[N12] Ca₃WN₃ (#176), (0001) face, 7.5 Å slab: density of electronic states g(E) within roughly 0.2 eV on either side of the Fermi level = 0.428 states/eV per atom
[r²SCAN+SOC] Au₈Ag (#139), (110) face, 12.2 Å slab: density of electronic states g(E) within roughly 0.2 eV on either side of the Fermi level = 0.310 states/eV per atom
[TM] Mg₅Cu (#189), (101̄0) face, 13.8 Å slab (remark: doubtful): density of electronic states g(E) within roughly 0.2 eV on either side of the Fermi level = 0.425 states/eV per atom
[HSE] W3CrB4 (Imm2), (010) surface, 7.7 Å film: density of electronic states g(E) within roughly 0.2 eV on either side of the Fermi level = 0.265 states/eV per atom, spin polarization near the Fermi level = 1.44 %, largest local spin magnetic moment μ_spin = 2.951 μB